{"compound": "normal spinel magnesium indium sulfide", "system": "temperature: 600, doping: 19", "method": "DFT-r2SCAN", "complexity factor at 600 K under 10¹⁹ cm⁻³ electron doping": 2.9, "best-to-worst-axis S²σ ratio at 600 K, at the electron concentration that maximises the best-axis S²σ": 1.0, "Nv*K* for 10¹⁹ holes/cm³ at T = 600 K": 4.4, "peak σS² along the most favourable axis relative to σS² along the least favourable axis at equal p-type doping (600 K)": 1.0}